BeCd3S4 [I-42m], (100) surface, 14.0 Å film by r2SCAN -> ionization potential 6.4 eV
CoRuCaSi₂ [I4̄m2] by r2SCAN-L -> density of states within about 0.4 eV of the Fermi level 0.492 states/eV per atom
CuIrCa₂N [P4/mmm], neutral Ca-site vacancy, 30-atom simulation cell by HSE06 -> density of states within about 0.4 eV of the Fermi level 0.309 states/eV per atom
NaAsS₂ [C2/c] by HSE06 -> shortest distance between two atoms 2.241 Å
Sc3Cu [Immm], (010) surface, 9.5 Å film by PBEsol -> work function 3.5 eV
YMoN3 [P21/m], (010) surface, 5.4 Å film by HISS -> electron affinity 2.5 eV
Pd₂PtFe₉ [P3̄m1], (0001) face, 6.4-Å-thick slab by EAM (force field) -> surface energy 1.4 J/m²
ZnSc₄MgO₈ [R3m], neutral Sc-site vacancy (6-fold site), supercell size: 28 atoms, reference: pure elements by r2SCAN -> defect formation energy 13.5 eV